First-principles data

Compound	Symmetry	Method	Formation energy [eV/atom]
RbYMnWO$_6$	P2$_1$, No. 4	r2SCAN+U+rVV10	-2.68